First-principles data

- NbSe2Br2 (space group C2/m): r²SCAN+rVV10 distance to the convex hull 0.0 meV/atom, E_coh per atom 3.93 eV atom⁻¹, mass per unit volume 5.30 g/cc
- orthorhombic Pr2SnS5 (space group Pbam), T = 300 K: r2SCAN median phonon group velocity (heat-carrying modes, κ_max direction) 2.1 km s⁻¹, median τph (heat carriers, highest-κ direction) 4.4 ps
- wurtzite-stannite Ag2ZnGeS4, n-type carriers: HSE06+SOC Seebeck coefficient at 300 K and a carrier concentration of 1e+18 cm⁻³ -294 μV/K, Seebeck coefficient at 300 K and a carrier concentration of 1e+19 cm⁻³ -122 μV/K, Seebeck coefficient at 300 K and a carrier concentration of 1e+20 cm⁻³ -32 μV/K
- Tl3SbS4 (space group P-1), holes: HSE06+SOC Seebeck coefficient at 600 K and a carrier concentration of 1e+18 cm⁻³ 651 μV/K, Seebeck coefficient at 600 K and a carrier concentration of 1e+19 cm⁻³ 453 μV/K, Seebeck coefficient at 600 K and a carrier concentration of 1e+20 cm⁻³ 257 μV/K, Seebeck coefficient at 600 K and a carrier concentration of 1e+21 cm⁻³ 82 μV/K
- cubic Nd3Sb5O12 (space group I-43m): r2SCAN averaged LO-phonon energy ELO 49 meV
- orthorhombic PtP2O6 (space group Pmna), T = 300 K: r2SCAN lattice contribution to the thermal conductivity parallel to a 15 W/m-K, lattice thermal conductivity along the b axis 28 W/m-K, κL along c 15 W/m-K
- cubic Cu3MgScSe4 (space group P-43m): r2SCAN (remark: signs depend on the cell's orientation) 41 component of the linear electro-optic tensor r 0.60 pm/V
- orthorhombic Sr2OI2 (space group Ibam), T = 300 K: r²SCAN+rVV10 cutoff frequency for 50% of the phonon heat transport in 100 nm grains 55 cm⁻¹, cutoff frequency for 90% of the phonon heat transport in 100 nm grains 188 cm⁻¹
- hexagonal CrAs (space group P63/mmc): PBEsol ρ(300 K) 55 micro-ohm cm
- hexagonal Li2Sb (space group P-62c), n-type carriers: r²SCAN+SOC (remark: The undoped crystal's own electrons and holes change the coefficient by 10 μV/K or more up to 10²¹ per cm³ at 300 K, up to 10²⁰ at 600 K and up to 10²⁰ at 900 K, and the second set's often at heavier doping and lower temperature too. Those values, of which some even have their sign reversed, hang on the overlap, and on giving electrons and holes the same relaxation time. r2SCAN can close a real gap. HSE06 gives these bands no gap) Seebeck coefficient at 300 K and a carrier concentration of 1e+18 cm⁻³ 9 μV/K, Seebeck coefficient at 300 K and a carrier concentration of 1e+19 cm⁻³ 9 μV/K, Seebeck coefficient at 300 K and a carrier concentration of 1e+20 cm⁻³ 6 μV/K, Seebeck coefficient at 300 K and a carrier concentration of 1e+21 cm⁻³ -15 μV/K
- La2Ti2O7 (space group P21), at 300 K: r2SCAN κph 1.9 W/m-K, kL (no isotope scattering) 1.9 W/m-K, polycrystalline lattice thermal conductivity (100 nm grain size) 1.7 W/m-K, lattice thermal diffusivity (D_lat) 0.74 mm²/s, constant-volume heat capacity 2.55 MJ/(m³ K), heat-capacity-weighted anharmonic linewidth-to-frequency ratio in percent 3.7
- monoclinic MgCrF4 (space group C2/c), T = 600 K: r²SCAN+U cubic anharmonic force as a percentage of the harmonic force at classical thermal displacements 28, percent of heat-carrying phonon scattering due to four-phonon processes 22, coherences' conductivity κC as a percentage of total lattice thermal conductivity 30